Formula  Symmetry  Case  Theory  Mean separation of the defect's nitrogen atom from 3 neighbouring silicon atoms [Å]
3C-SiC  F-43m  N on C's site next to a vacancy of Si, 3C polytype, charge -1, C3v symmetry  RPBE at r2SCAN's lattice  1.778